DFT results

| compound | case | method | remark | result |
|---|---|---|---|---|
| gas-phase reaction Mo(CO)5 + Si(OH)(NH2)3 → MoH(OSi(NH2)3)(CO)5 | second reactant: a molecular model of a silanol on nitride; surface modeled: silicon nitride | ωB97X-D3(BJ) | the product's new H bridges the metal and a ligand's carbon | Hirshfeld charge on Mo in the product 0.35 e |
| oxidative addition MoBr4(g) + NH3(g) → MoH(NH2)Br4(g) | - | ωB97X-D3(BJ) | - | Hirshfeld charge on Mo in the product 0.56 e |
| gas-phase oxidative addition MoCp(CO)(NO) + NH3 → MoH(NH2)Cp(CO)(NO) | - | ωB97X-D3(BJ) | - | Hirshfeld charge on Mo in the product 0.48 e |
| insertion MoOCl4(g) + SiCl2(g) → MoO(SiCl3)Cl3(g) | - | ωB97X-D3(BJ) | - | Hirshfeld charge on Mo in the product 0.70 e; Hirshfeld charge on Si in the product 0.20 e |
| gas-phase oxidative addition MoCp2 + SiH4 → MoH(SiH3)Cp2 | - | ωB97X-D3(BJ) | - | Hirshfeld charge on Mo in the product 0.32 e |
| gas-phase reaction Mo(MeCp)(CO)(NO) + B(OH)(OSiH3)2 → MoH(OB(OSiH3)2)(MeCp)(CO)(NO) | second reactant: a molecular model of boron's hydroxyl; surface modeled: silica | ωB97X-D3(BJ) | - | Hirshfeld charge on Mo in the product 0.52 e |
| the gas-phase addition MoOF4 + SiH2Cl2 → Mo(SiH2ClO)ClF4 | - | ωB97X-D3(BJ) | - | Hirshfeld charge on Mo in the product 1.05 e; Hirshfeld charge on Si in the product 0.43 e |
| MoO2F2 + N2H4 → MoO(NH2NH)(OH)F2 (addition, gas phase) | - | ωB97X-D3(BJ) | - | Hirshfeld charge on Mo in the product 0.94 e |
| gas-phase reaction MoOCl4 + Si(OOH)(OSiH3)3 → Mo(OOSi(OSiH3)3)(OH)Cl4 | second reactant: a molecular model of a hydroperoxide; surface modeled: silica | ωB97X-D3(BJ) | - | Hirshfeld charge on Mo in the product 0.81 e |
| the gas-phase addition MoO2Cl2 + BCl3 → MoO(BCl2O)Cl3 | - | ωB97X-D3(BJ) | - | Hirshfeld charge on Mo in the product 0.88 e; Hirshfeld charge on B in the product 0.20 e |
| gas-phase reaction MoCl5 + cyclo[OSiH2OSiH2] → Mo(OSiH2OSiH2Cl)Cl4 | second reactant: a molecular model of a siloxane ring of two Si; surface modeled: silica | ωB97X-D3(BJ) | - | Hirshfeld charge on Mo in the product 0.75 e; Hirshfeld partial charge on Si at the reaction center of the product 0.42 e |
| gas-phase reaction MoO2Br2 + SiH3OSiOSiH3 → MoO2(SiBr(OSiH3)2)Br | second reactant: a molecular model of a twofold Si, which is a silylene; surface modeled: silica | ωB97X-D3(BJ) | a species has a lower, rearranged form | Hirshfeld charge on Mo in the product 0.73 e; Hirshfeld partial charge on Si at the reaction center of the product 0.36 e |